At the r2SCAN+rVV10 level, F4H3K in R-3c shows a net magnetization of 0.00 Bohr magnetons per atom. According to r2SCAN+rVV10, the (001) surface of TlOCl in Pmmn has an ionisation energy I at the semilocal level of 7.81 eV and a semi-local DFT electron affinity (EA) of 6.73 eV.